Simulation summary

[ωB97M-V//ωB97X-D3(BJ)] gaseous SbH2I, name: dihydridoiodoantimony: weight of Sb-centered 5p orbitals in the relaxed anion's excess-electron orbital = 66 %, weight of I-centered 5p orbitals in the relaxed anion's excess-electron orbital = 30 %, root-mean-square (RMS) radius of the orbital occupied by the extra electron in the geometry-optimized anion = 2.5 Å
[ωB97M-V//ωB97X-D3(BJ)] gaseous SbCl2(OMe), name: dichloro(methoxo)antimony: weight of Sb-centered 5p orbitals in the relaxed anion's excess-electron orbital = 77 %, weight of Cl-centered 3p orbitals in the relaxed anion's excess-electron orbital = 16 %, root-mean-square (RMS) radius of the orbital occupied by the extra electron in the geometry-optimized anion = 1.9 Å
[ωB97M-V//ωB97X-D3(BJ)] gaseous SbCl2(NMe2), name: dichloro(dimethylamido)antimony: weight of Sb-centered 5p orbitals in the relaxed anion's excess-electron orbital = 75 %, weight of Cl-centered 3p orbitals in the relaxed anion's excess-electron orbital = 12 %, weight of N-centered 2p orbitals in the relaxed anion's excess-electron orbital = 9 %, root-mean-square (RMS) radius of the orbital occupied by the extra electron in the geometry-optimized anion = 2.0 Å
[ωB97M-V//ωB97X-D3(BJ)] gaseous SbCl2I, name: dichloroiodoantimony: weight of Sb-centered 5p orbitals in the relaxed anion's excess-electron orbital = 73 %, weight of Cl-centered 3p orbitals in the relaxed anion's excess-electron orbital = 14 %, weight of I-centered 5p orbitals in the relaxed anion's excess-electron orbital = 11 %, root-mean-square (RMS) radius of the orbital occupied by the extra electron in the geometry-optimized anion = 2.1 Å
[ωB97M-V//ωB97X-D3(BJ)] gaseous Sb(NH2), name: amidoantimony: weight of Sb-centered 5p orbitals in the relaxed anion's excess-electron orbital = 98 %, root-mean-square (RMS) radius of the orbital occupied by the extra electron in the geometry-optimized anion = 2.0 Å
[ωB97M-V//ωB97X-D3(BJ)] gaseous SbF, name: antimony monofluoride: weight of Sb-centered 5p orbitals in the relaxed anion's excess-electron orbital = 94 %, root-mean-square (RMS) radius of the orbital occupied by the extra electron in the geometry-optimized anion = 2.0 Å
[ωB97M-V//ωB97X-D3(BJ)] gaseous SbH2(SiH3), name: dihydrido(silyl)antimony (remark: the ion is at best metastable): weight of Sb-centered 5p orbitals in the relaxed anion's excess-electron orbital = 44 %, weight of Si-centered 3p orbitals in the relaxed anion's excess-electron orbital = 31 %, weight of Si-centered 3s orbitals in the relaxed anion's excess-electron orbital = 13 %, weight of H-centered 1s orbitals in the relaxed anion's excess-electron orbital = 7 %, root-mean-square (RMS) radius of the orbital occupied by the extra electron in the geometry-optimized anion = 2.7 Å
[ωB97M-V//ωB97X-D3(BJ)] gaseous SbF3, name: antimony trifluoride: weight of Sb-centered 5p orbitals in the relaxed anion's excess-electron orbital = 83 %, weight of F-centered 2p orbitals in the relaxed anion's excess-electron orbital = 15 %, root-mean-square (RMS) radius of the orbital occupied by the extra electron in the geometry-optimized anion = 1.8 Å
[ωB97M-V//ωB97X-D3(BJ)] gaseous Sb(SiMe3), name: (trimethylsilyl)antimony: weight of Sb-centered 5p orbitals in the relaxed anion's excess-electron orbital = 91 %, root-mean-square (RMS) radius of the orbital occupied by the extra electron in the geometry-optimized anion = 2.0 Å